First-principles data

crystal & space group & case & method & remark & result \\
\hline
reaction Al(CH3CH(CH2)CH3)2(iPr-amd)* → Al(CH3CH(CH2)CH3)(iPr-amd)* + CH3CH(CH2)CH3* on Al-terminated θ-CuAl2(001) & - & iPr-amd: N,N'-diisopropylacetamidinate & harmonic transition-state theory on optB88-vdW//rev-vdW-DF2 & the same calculation in rev-vdW-DF2 missed its lab check on barriers & 200 °C forward rate constant, log10(k/s⁻¹) 1.0; 300 °C forward rate constant, log10(k/s⁻¹) 2.8; 400 °C forward rate constant, log10(k/s⁻¹) 4.0; log10 of the reverse rate constant in s⁻¹ at 300 °C, per site at unit coverages -0.7; log10 of the reaction probability per gas-surface collision at 300 °C -4.8 \\
amorphous Al2O3 with 7.2 OH per nm² & - & inhibitor layer of pyrrole (bound by pyrrole + OH* → C4H4N* + H2O), 1.11 nm² cell, 0.9 molecules per nm² & r²SCAN+rVV10 & one patch of a glass that a learned potential made; sensitive to the site; the slab has a lower form; this layer may not form & van der Waals surface coverage 0.24; maximum pinhole diameter 8.3 Å; mean thickness of the molecular layer, from the surface to each molecule's top atom 2.2 Å \\
amorphous phase of In-Ga-Zn-O with 2:1:3 cation stoichiometry & - & O atom (neighbours Zn at 1.90 Å (which has 4 O), Zn at 1.92 Å (5 O), In at 2.17 Å (6 O), Zn at 2.50 Å (5 O)), defect-free, quenched sample 1 & HSE06 ΔSCF on r²SCAN geometries & not checked against measurements; a learned potential made the glass & O 1s core-level binding energy shift relative to the O average in the defect-free film -1.18 eV \\
CH₃CO(a) → CH₃(a) + CO(a) on the ruthenium (101̄5) surface & - & - & r²SCAN+rVV10//rev-vdW-DF2 & the same calculation in rev-vdW-DF2 missed its lab check & E_TS − E_IS, with the adsorbed reactant as initial state 0.70 eV \\
α-tungsten disilicide & - & - & PBEsol + Boltzmann transport & the same calculation in r2SCAN missed its lab check & λ_a at 295 K, electron mean free path from (ρλ)_a/ρ_ph,a 40.2 nm; EMFP at 295 K, ∥ c (ρλ product / phonon-limited resistivity) 45.3 nm; current-weighted electron MFP along a at 295 K 43.2 nm; current-weighted electron mean free path along the c axis at 295 K 46.0 nm \\
*SiClI₂ → *SiClI + *I on the Ni/Si-terminated NiSi(111) facet & - & - & optB88-vdW//rev-vdW-DF2 & not checked against measurements; the surface itself rearranges; a bond is so stretched that an adsorbate may be little more than its pieces & reaction energy at infinite separation of the adsorbed species -0.66 eV \\
LuIrSn & No. 189 & r2SCAN structure & r²SCAN + spin-orbit coupling & - & ρ₀λ product along a (constant mean free path approximation) 28.9 ×10⁻¹⁶ Ω m²; ρ₀λ product along c (constant mean free path approximation) 11.8 ×10⁻¹⁶ Ω m²; constant-mean-free-path ρλ (harmonic mean over the three principal axes) 19.5 ×10⁻¹⁶ Ω m² \\
otherwise clean Si(001)-2×1, with one Ge atom in the nearest like top site that isn't bonded to the site & - & reaction SiH2Cl* → SiH2* + Cl* (decomposition of an adsorbed fragment; the group's Cl moves to a surface Si atom that is three or more bonds from its site, and its Si atom bonds to a surface Si atom that is two bonds from its site) at the two atoms of one dimer (Si-SiH2Cl and Si-Cl), 2.36 nm² cell & HSE06-D3(BJ)//r²SCAN+rVV10 & not checked against measurements & best-site reaction energy to the product, among the sites sampled -0.88 eV \\
Ce-doped tetragonal ZrO₂ (P42/nmc) with 9.38% of the cation sites substituted & - & stress-free, one quasi-random Zr29Ce3O64 cell & PBEsol & - & shortest axis of the pseudocubic unit cell 5.100 Å; intermediate-length cell edge in the pseudocubic setting 5.107 Å; largest of the three pseudocubic cell lengths 5.192 Å \\
bare Co(0001) & - & reaction Ru(tmm)(CO)3 → C7H5O3Ru* + H* (by C-H scission; Ru(tmm)(CO)3 = tricarbonyl(trimethylenemethane)ruthenium) at a full inhibitor layer of (dimethylamino)trimethylsilane (bound by SiMe3(NMe2) → SiC5H14N* + ½ H2; 2.0 per nm²), 1.47 nm² cell & optB88-vdW//r²SCAN+rVV10 & not checked against measurements; the inhibitors move aside, over an unknown barrier & energy of the adsorbed products relative to the separated reactants -1.63 eV \\
Ir(CH3NC(CH2)NCH3)(CO)2 adsorbed on Si-terminated IrSi(011) (axes b < a < c) & - & - & rev-vdW-DF2 & - & shortest Ir–Si bond length between adsorbate and surface 2.42 Å; nearest-neighbor distance from adsorbate Ir to surface Ir 2.84 Å; shortest C–Si bond length between adsorbate and surface 2.01 Å; shortest N–Si bond length between adsorbate and surface 1.80 Å; shortest C–Ir bond length between adsorbate and surface 2.03 Å; length of the C–C bond in the adsorbed state 1.48 Å \\
perovskite SrSnO3 & - & stress-free, space group Pnma, pseudocubic axes a ≤ b ≤ c, single domain at 0 K and fixed strain & r²SCAN+rVV10 with its own Born charges and ε∞ & - & static dielectric constant along a 16.8; static relative permittivity along the b axis 15.7; zero-frequency relative permittivity for E ∥ c 15.7 \\